Simulation summary

r2SCAN-D4//ωB97X-D3(BJ) predicts that the gas-phase dissociative ionization e⁻ + BeI → Be + I⁺ + 2 e⁻ (remark: not checked against measurements) has a 0 K thermochemical threshold energy of 13.11 eV.
B2GP-PLYP-D3(BJ)//ωB97X-D3(BJ) gives the gas-phase DI channel e⁻ + ZrCl3(O2CH) → 2e⁻ + ZrCl2(O2CH)⁺ + Cl (remark: not checked against measurements) a 0 K thermochemical threshold energy of 11.77 eV.